According to HSE, Ca on Ga's site next to Mg on Ga's site in wurtzite GaN (P63mc) (charge -1, spin 1/2, about Cs symmetry, nucleus: Ga with 4 N at 1.94 to 1.95 Å, 3.35 Å from the atom with the most spin) has a ⁶⁹Ga quadrupole coupling constant of 4.03 MHz, an asymmetry parameter η of 0.15, a net spin within the atom's Voronoi cell of -0.002 electrons, an atomic s spin population ρs (PAW sphere) of -0.001 electrons and an atomic p spin population ρp (PAW sphere) of -0.001 electrons.